First-principles data

Within DD-r2SCAN, interstitial N in ordered Hf$_{0.5}$Zr$_{0.5}$O$_{2}$ [No. 7] (total magnetization (μB): 0 for q = +5, 1 for q = +4, metastable minimum for q = +5) (remark: a lower electronic state was found; one charge is never the lowest (negative U); an unsure charge correction; the carrier changes its orbital on the way; a lower structure may be missing; the host also self-traps holes; such barriers missed their lab check, and real ones can be far lower) is found to have a classical h⁺ capture barrier (CCD curve crossing, q$_{initial}$ = +4) of 0.26 eV and a nonradiative hole capture barrier in the Marcus approximation, charge state +4 before capture of 0.20 eV.
Within HISS, a pair made of interstitial Cu and substitutional Sc on the Hf site in monoclinic HfO$_{2}$ (μ$_{tot}$(q = -1) = 1 μB, μ$_{tot}$(q = -2) = 0 μB) (remark: one charge is never the lowest (negative U); such barriers missed their lab check, and real ones can be far lower) is found to have a classical thermal barrier for electron capture from the 1D configuration-coordinate model, starting charge state -1 of 0.00 eV and a Marcus barrier for conduction-band electron capture by the -1 charge state of 0.00 eV.
Within DFT-HSE06, a pair made of interstitial H and substitutional C on the Si site in low quartz (SiO$_{2}$) (total magnetization (μB): 1 for q = 0, 0 for q = -1, metastable minimum for q = 0) (remark: one charge is never the lowest (negative U); such barriers missed their lab check, and real ones can be far lower) is found to have a classical thermal barrier for electron capture from the 1D configuration-coordinate model, starting charge state 0 of 0.02 eV, a Marcus barrier for conduction-band electron capture by the 0 charge state of 0.03 eV and a nonradiative hole capture barrier in the Marcus approximation, charge state -1 before capture of 0.36 eV.
Within DFT-r2SCAN, substitutional P on the O site in beta-Ga$_{2}$O$_{3}$ (O site in a shell of 4 Ga, mean radius 2.01 Å, charge states +4 and +3 with net moments of 1 μB and 0 μB respectively) (remark: it has rearranged away from the named sites; one charge is never the lowest (negative U); the same atoms are lower as another defect; an unsure charge correction; one vibration describes it poorly; the host also self-traps holes; such barriers missed their lab check, and real ones can be far lower) is found to have a classical h⁺ capture barrier (CCD curve crossing, q$_{initial}$ = +3) of 0.07 eV and a nonradiative hole capture barrier in the Marcus approximation, charge state +3 before capture of 0.09 eV.
Substitutional As on the Al site in alpha-Al$_{2}$O$_{3}$ [No. 167] (μ$_{tot}$(q = 0) = 0 μB, μ$_{tot}$(q = -1) = 1 μB) was studied in DFT-HSE06 (remark: such barriers missed their lab check, and real ones can be far lower), where its classical thermal barrier for electron capture from the 1D configuration-coordinate model, starting charge state 0 equals 0.02 eV and its Marcus barrier for conduction-band electron capture by the 0 charge state equals 0.01 eV.
Substitutional W on the Ti site in rutile (TiO$_{2}$) (μ$_{tot}$(q = +1) = 1 μB, μ$_{tot}$(q = 0) = 2 μB) was studied in DD-r2SCAN (remark: depends on the cell's size; from an extrapolated curve; such barriers missed their lab check, and real ones can be far lower), where its classical thermal barrier for electron capture from the 1D configuration-coordinate model, starting charge state +1 equals 0.07 eV and its Marcus barrier for conduction-band electron capture by the +1 charge state equals 0.08 eV.
Within DFT-HSE06, interstitial N in monoclinic ZrO2 [P21/c] (net spin 0 μB at charge +1 and 1 μB at charge 0, in a metastable form at charge +1) (remark: a lower electronic state was found; one charge is never the lowest (negative U); the carrier changes its orbital on the way; one vibration describes it poorly; the host also self-traps holes; such barriers missed their lab check, and real ones can be far lower) is found to have a classical h⁺ capture barrier (CCD curve crossing, q$_{initial}$ = 0) of 0.09 eV.
Within DFT-HSE06, a pair made of a C monovacancy and substitutional O on the C site in 4H-SiC (at the h site of C and the k site of C, spin moment 1 μB in charge state +1 and 0 μB in charge state 0) (remark: such barriers missed their lab check, and real ones can be far lower) is found to have a classical thermal barrier for electron capture from the 1D configuration-coordinate model, starting charge state +1 of 0.46 eV, a Marcus barrier for conduction-band electron capture by the +1 charge state of 0.45 eV and a nonradiative hole capture barrier in the Marcus approximation, charge state 0 before capture of 0.71 eV.